Calculated properties

r2SCAN+rVV10 run on polar orthorhombic (Pca21) Hf0.5Zr0.5O2 with Ti on 12.5% of the cation sites, clamped to the polar phase's (001) plane at +2% biaxial strain, in its own lowest orientation, one quasi-random Hf14Zr14Ti4O64 cell finished: mean Bader net atomic charge on titanium = 2.36 e, mean Bader net atomic charge on hafnium = 2.73 e, mean Bader net atomic charge on zirconium = 2.69 e, mean Bader net atomic charge on oxygen = -1.33 e